When Au3Ge (Pm-3m) is calculated with DFT (LDA), the volume is 17.1 Å³/atom.
We ran DFT-r2SCAN on ordered Cd0.2Mg0.6Zn0.2S0.4Te0.6 (Cm) ((001) plane strained biaxially by -2.4%) and found that its calculated smallest direct gap is 1.762 eV.
We ran PET-MAD-S 1.6+D3(BJ) (machine-learned potential) on MoBr6 (P-31m) (at 3 GPa) and found that its volume is 25.4 Å³/atom.
We ran MACE-MPA-0 (machine-learned potential) on LiMgAu2 (Cmmm) and found that its volume is 16.7 Å³/atom.
We ran r²SCAN+D3(BJ) on InSbS3 (C2/m) and found that its lattice constant a is 18.93 Å, its lattice constant b is 3.983 Å, its lattice constant c is 6.464 Å, its density is 4.542 g/cm³, its mean distance to the nearest neighbour is 2.532 Å and its β of the conventional cell is 93.31 °.
When HfZr3Ge4 (Cm) is calculated with DFT-PBEsol, the volume is 18.2 Å³/atom.
When NbRu2Mo5 (I4/mmm) is calculated with DFT-HSE06, the calculated band gap is 0.00 eV.
When GaAl2As2Bi (Cm) is calculated with evGW0@r²SCAN, the calculated smallest direct gap is 1.154 eV.
We ran SCAN+rVV10 on ordered Mg0.4Cd0.4Hg0.2Se0.2Te0.8 (Cm) and found that its volume is 32.6 Å³/atom.
We ran DFT-PBEsol on ordered Sn0.5Ge0.5Se0.5Te0.5 (P4mm) (at 1.5 GPa) and found that its volume is 26.3 Å³/atom.
We ran r²SCAN+SOC on NbAl (Fd-3m) and found that its calculated band gap is 0.00 eV.
When ordered SnS0.5Se0.25Te0.25 (R3m) (lattice parameters set to Pb4S2SeTe values) is calculated with DFT-PBEsol, the mean distance to the nearest neighbour is 2.919 Å and the mean distance from the Sn site to its 6 nearest neighbours is 3.050 Å.